Calculated properties

Pd3Pt3W2 (C222) by HISS -> V/N 14.7 A^3/atom
SrMg2Ti2O7 (Cm), Cm order with 50% unlike pairs by HSE06 -> calculated VBM–CBM gap 2.55 eV